| Formula | Space group | Case | Theory | Remark | Result |
|---|---|---|---|---|---|
| Si₂H₆* → 2 SiH₃* reaction on silicon-terminated tetragonal MoSi₂(112) precovered with 6.5 bromine atoms per nm² | - | 1.24 nm² of surface per periodic cell | rev-vdW-DF2 | this method missed its lab check on clean surfaces' barriers; the layer has a lower arrangement that the search missed; the surface itself rearranges; DFT didn't follow the whole path | energy of the transition state relative to the gas-phase reactant 1.37 eV; energy of the transition state less that on the clean surface, both relative to the gas 1.19 eV |
| alpha-alumina | - | point defect Li_{Al}, spin magnetic moments of 1 and 0 μB in charge states +1 and 0, respectively | DD-r2SCAN + one-dimensional multiphonon theory with HSE06 coupling | from an extrapolated curve; such values missed their lab check badly, and real capture can be far faster | direct multiphonon capture cross-section at 300 K (hole capture at charge 0) 2.3e-15 cm² |
| Y impurity at the Σ5 (310)[001] symmetric tilt grain boundary in face-centered cubic Cu | - | area per solute atom of 0.81 nm² | DFT (r2SCAN) | only its sign was checked against measurements | Rice-Wang change in the work of separation per solute atom (negative if embrittling) (solute left where the cleavage finds it) 0.27 eV; change in the work of separation per area (solute left where the cleavage finds it) 0.05 J/m² |
| In₂O₃ in the amorphous state | - | O atom (bonded to 4 In; 3.62 Å from the defect) at interstitial H (charge -1; as H on metal; nearest metals In at 1.9 Å, In at 2.1 Å, In at 2.9 Å, In at 3.3 Å and In at 3.4 Å) | LAK on r2SCAN geometries | such values missed their lab check; a learned potential made the glass; usually not the lowest form at this charge | quadrupole coupling C_Q of ¹⁷O 2.66 MHz |
| single W adatom on bare Si0.5Ge0.5(100), with buckled dimers (p(2×2)) | - | with any surface reaction taken into account | r2SCAN+rVV10 | this method missed its lab check; may include a change of the surface itself; it reacts with the surface, and a lower structure may well be missing | binding energy against the free atom (positive if bound) 5.61 eV |
| aluminum nitride (AlN) | - | point defect Re_{Al}, spin magnetic moments of 4 and 5 μB in charge states 0 and -1, respectively, metastable in charge state 0 | DD-r2SCAN | such values missed their lab check | emission width at 0 K (electron capture at charge 0) 0.47 eV; emission width at 0 K (hole capture at charge -1) 0.46 eV |
| elementary step Ir(CH₂CHCH₂)₃* → Ir(CH₂CHCH₂)₂(CH₂CCH₂)* + H* on O-covered Ir(111) with 7.4 preadsorbed O atoms per nm² | - | 1.61 nm² of surface per periodic cell | r2SCAN+rVV10//rev-vdW-DF2 | the same calculation in rev-vdW-DF2 missed its lab check on clean surfaces' barriers; the barrier may be far too high, as the path may not begin at the reactant's lowest pose | activation barrier from the adsorbed reactant 0.67 eV |
| wurtzite InN | P63mc | Zr on In's site, charge +1, no free-carrier scattering, 1e20 defects/cm³, averaged over directions | HSE06 (partly with r2SCAN force constants) + T-matrix and Boltzmann transport | the same calculation in r2SCAN missed its lab check on dopants that give free carriers; the defect's scattering is probably a little low | lattice thermal conductivity at 300 K (with only the defect's force-constant change) 101 W/(m K) |
| hydroxylated (101) surface of α-cristobalite SiO₂, 4.9 OH nm⁻², all single silanols | - | reaction O-Co(MeCp)* + H2O → O-Co(OH)* + MeCpH (co-reactant's ligand exchange; following O-H* + Co(MeCp)2 → O-Co(MeCp)* + MeCpH; the grafted Co is bonded to one O and one OH of the surface), cell cross-section 1.63 nm² parallel to the surface | RPBE//r2SCAN+rVV10 | r2SCAN+rVV10 missed its lab check on barriers; a higher saddle may lie on the way; a spin crossing wasn't calculated; the reference surface relaxed to a lower form | activation barrier (from the adsorbed state) 1.37 eV; transition-state energy (relative to the separated reactants) 0.69 eV; reverse barrier (from the adsorbed products) 0.68 eV; overall barrier (largest rise from any state to a later one, desorption included) 1.37 eV |
| surface step SiBr* + H* → HBr* + Si* over Si-terminated Mo₅Si₃(110) | - | - | harmonic transition-state theory on rev-vdW-DF2 | this method missed its lab check on barriers | log10 of the forward rate constant in s⁻¹ (200 °C, per site at unit coverages) -5.9; log10 of the forward rate constant in s⁻¹ (300 °C, per site at unit coverages) -2.5; log10 of the forward rate constant in s⁻¹ (400 °C, per site at unit coverages) -0.2; log10 of the backward rate constant in s⁻¹ (300 °C, per site at unit coverages) 11.5 |
| cleavage of the Si–Cl bond in the Si(SiH₃)₃–Cl cluster model of halogen-etched silicon by HF₂⁻ in aqueous solution | - | associative attack at 1 molar etchant, with 6 more water molecules included explicitly | PBE0-D3(BJ)/SMD//B3LYP-D4 | this method missed its lab check; rough, as its top isn't a saddle | Gibbs energy barrier at 25 °C (largest rise from the reactants or any minimum reached first) 44.0 kJ/mol; log10 of the Eyring rate per bond in s⁻¹ (25 °C, 1 mol/L of etchant) 5.1 |
| bare GaAs(110) | - | Ru atom (bonded to 4 O, and to As of the surface) of intact adsorbed RuO4, coverage 0.74 per nm² | r2SCAN+rVV10 | partly dissociated, with a bond stretched by over 18%; a bond of the surface opens | shortest bond length Ru-O 1.65 Å; longest bond length Ru-O 2.01 Å; bond length Ru-As (to the surface) 2.60 Å; height above the adsorbate-free surface's top heavy atom 1.2 Å |
| gaseous Mo(NtBu)F | - | name: (tert-butylimido)fluoromolybdenum | CCSD(T)//ωB97X-D3(BJ) | not checked against measurements | adiabatic ionization energy 7.58 eV; vertical electron affinity 1.08 eV; adiabatic electron affinity 1.19 eV; anion vertical detachment energy 1.18 eV |
| reaction Cu(hfac)(cod)* → Cu(cyclo[CH2CH2CHCHCH2CHCHCH])(hfac)* + H* on Al-terminated θ-CuAl2(001) precovered with 1.6 hfac per nm² | - | 1.83 nm² cell, cod: 1,5-cyclooctadiene, hfac: hexafluoroacetylacetonate | harmonic transition-state theory on rev-vdW-DF2 | this method missed its lab check on clean surfaces' barriers; the surface itself rearranges; the layer rearranges into a higher form than its reference, and a lower one may exist; an adsorbed state may be short-lived; it may split as it lands; the barrier may be far too high, as the path may not begin at the reactant's lowest pose; the barrier may be too low, as DFT didn't follow the whole path; may be too fast, as any rise to the separated fragments isn't counted | log10 of the forward rate constant in s⁻¹ (200 °C) -5.7; log10 of the forward rate constant in s⁻¹ (300 °C) -2.3; log10 of the forward rate constant in s⁻¹ (400 °C) 0.1 |
| gallium antimonide (GaSb) | F4̄3m | Ga recoil, E_PKA = 8.29 eV, one run, T = 0 K, 144 atoms, CN = 4 (Sb), initial velocity ≈3° off [110] and 38° off the PKA→bonded neighbor vector, impact parameter b = 0.2 Å to Ga 4.3 Å ahead | r2SCAN molecular dynamics | - | distance of the struck atom from its site (at 653.85 fs) 5.44 Å; distance of the struck atom from its site (at 976.35 fs) 4.98 Å |
| the reaction RuCl4* → RuCl3* + Cl* on Ru(0001) precovered with 15.7 Zn per nm² | - | 1.02 nm² cell | rev-vdW-DF2 | this method missed its lab check on clean surfaces' barriers | activation barrier from the adsorbed reactant 0.65 eV; energy of the transition state relative to the gas-phase reactant -3.14 eV; energy of the transition state less that on the clean surface, both relative to the gas 2.77 eV |
| antipolar Pbca-Hf₀.₅Zr₀.₅O₂ with 3.12% of the host cations replaced by barium and 3.12% by tungsten | - | zero pressure, one Hf₁₅Zr₁₅BaWO₆₄ SQS | DFT (r2SCAN) | not checked against measurements | shortest edge of the pseudocubic cell 5.048 Å; middle edge of the pseudocubic cell 5.104 Å; longest edge of the pseudocubic cell 5.263 Å |
| monoclinic ZrO2 | P21/c | N on O's site next to N on O's site, charge -1, spin 1/2, on the O site with 4 Zr at a mean 2.21 Å and the O site with 4 Zr at a mean 2.21 Å, about Ci symmetry, nucleus: Zr with 6 O at 2.05 to 2.30 Å and 1 N at 2.18 Å, 2.18 Å from the atom with the most spin, mean of 2 alike | hybrid DFT (HSE06) | this charge is never the stable one; the isotropic part is numerically unsure by about 3 MHz; the isotropic part lacks core polarization | principal ⁹¹Zr hyperfine value (smallest in size) -7.68 MHz; principal ⁹¹Zr hyperfine value (middle in size) -8.79 MHz; principal ⁹¹Zr hyperfine value (largest in size) -16.2 MHz |
| gaseous InCl(iPr-amd) | - | name: chloro(N,N'-diisopropylacetamidinato)indium | ωB97M-V//ωB97X-D3(BJ) | not checked against measurements | adiabatic electron affinity 2.24 eV |
| hydroxylated monoclinic HfO2(-111), with 2.3 terminal OH and 2.3 bridging OH per nm² | - | Si atom (bonded to 2 H and 2 N, and to O of the surface) of intact adsorbed SiH2(NEt2)2, coverage 0.57 per nm² | HSE06 ΔSCF on r2SCAN+rVV10 geometries | its lab check passed, but had no case like this | core-level Si 2p3/2 binding energy (from the vacuum level of the adsorbate-free surface, calibrated to one measured line) 105.77 eV |
| Si₀.₇₅Ge₀.₂₅(001) with a pseudomorphic Si overlayer | - | Si atom (bonded to 4 Si at 2.36 to 2.37 Å; 2.5 Å from the defect's centre; 0.7 Å into the Si from the interface) at interstitial H (charge -1; 1.9 Å into the Si from the interface) in a stack | hybrid DFT (HSE06) | one small model of the interface | intrinsic-atomic-orbital (IAO) charge of Si (ground state) 0.02 e |
| GaN(0001̄) with adsorbed H | - | reaction GeH4(g) + H* → GeH3* + H2(g) (exchange with a surface group; the molecule's Ge atom gives one of its own H atoms to the leaving group, and takes the surface's) at a surface N atom, H adatoms at 0.75 per surface atom, 1.05 nm² cell | ωB97M-V//r2SCAN+rVV10 | not checked against measurements; a lower path may exist | activation barrier (from an intermediate) 3.37 eV; transition-state energy (relative to the separated reactants) 2.78 eV; reverse barrier (from the adsorbed products) 2.76 eV |
| W at the coincidence interface of Mo(110) with Ti(0001) | - | most stable interstitial site that displaces no host atom, one solute atom per 1.05 nm², matched at 15:14 surface cells, rotated by 0.4°, Ti strained by 1.4% and -0.6% | DFT (r2SCAN) | not checked against measurements; an idealized interface, with no sites tried inside the Ti; the partner has distorted; a lower, rearranged form isn't counted; may depend strongly on the coverage | segregation energy from a substitutional site in bulk Mo (negative if bound) -0.49 eV |
| CuAu-I ordered In₀.₅Ga₀.₅As | - | Be_{Ga}–Si_{In} complex, In and Ga in alternate (001) planes (the real alloy is mostly random), charge 0, C1 symmetry, local vibrational mode: the highest of 6 | DFT (r2SCAN) | - | harmonic wavenumber 452 cm-1; harmonic wavenumber (64-site cell, one k-point) 462 cm-1 |